Simulation summary

Calculations on Hf3 N6 V2 Zr1 (P-6m2, hexagonal) with DFT (r2SCAN) yield a basal-plane ρ_e-ph at room temperature of 111.0 μΩ cm, a 300 K lattice-scattering resistivity along c of 110.1 μΩ cm, a dimensionless electron–phonon coupling λ_el-ph of 0.893 and a mean free path of electrons at room temperature of 1.562 nm.

With DFT (PBEsol), we obtain for Hf2 Ru1 (P4/mmm, tetragonal) a basal-plane ρ_e-ph at room temperature of 22.40 μΩ cm, a 300 K lattice-scattering resistivity along c of 39.58 μΩ cm, a dimensionless electron–phonon coupling λ_el-ph of 0.492 and a mean free path of electrons at room temperature of 6.527 nm.